Simulation summary

At the DFT-LDA level, a sheet of As4Se3S3 (remark: doubtful: it includes the strain energy of another functional's geometry) shows an energy of mixing from As2Se3 and As2S3 as such sheets of 2.056 meV/atom.